First-principles data

- monoclinic La₅Sn₂O₁₂ (C2/m, no. 12): HISS N(E) within ~0.4 eV of EF 0.627 states/eV per atom
- tetragonal Mn₄NiGa₅ (P4/mmm, no. 123): WC N(E) within ~0.2 eV of EF 0.494 states/eV per atom, spin polarization near the Fermi level -21.90 %, maximum spin magnetic moment on a single atom 2.608 Bohr magnetons